Calculated properties

RhPdBi6 (space group Pmmn) by r2SCAN => D_calc 10.35 g/cm3, energy above the convex hull of competing phases 21 meV/atom, E_coh 3.05 eV atom⁻¹, DOS at the Fermi level 0.38 per eV per atom
HfZn (space group Pm-3m), (210) surface by PBEsol => vacuum work function 4.11 eV